According to BEEF-vdW on rev-vdW-DF2 geometries, an ordered monolayer of the phosphonic acid C8H19O3P (R-PO(OH)2 → RPO3* + H2, R = octyl) on bare Cu(111) surface (areal density 5.21 nm⁻², 2-molecule supercell) (remark: not checked against measurements) has a work function Φ of the uncoated substrate of 4.99 eV.